{"compound": "W2Nb2Te3Se5", "system": "sheet", "method": "DFT (PBE)", "remark": "doubtful: it includes the strain energy of another functional's geometry", "energy of mixing from NbWSe4 and NbWTe4 as such sheets [meV/atom]": 11.98}